YScIn2N4 (P4/mmm), (001) biaxial strain, ε = +2.4% by DFT-r2SCAN (remark: doubtful: the gap is so narrow that the bands may be crossed or inverted) -> calculated electronic band gap 0.1 eV
NbO (Pm-3m), at a pressure of 10 GPa by HSE03 -> calculated electronic band gap 0.0 eV; vs observed: NbO (NaCl type, Pm-3m) at ambient pressure: band gap = 0 eV (a metal, no gap)
TiCuB (Cmcm), (001) biaxial strain, ε = -1.5% by DFT (LDA) -> calculated electronic band gap 0.0 eV
Au4H4Se3S (Cm) by HSE06+D3(BJ) -> calculated electronic band gap 2.4 eV